First-principles data

Q: What does rMS-RPBEl give for cubic intermetallic TaTi2 (Fd-3m)?
A: The computed band gap is 0.00 eV.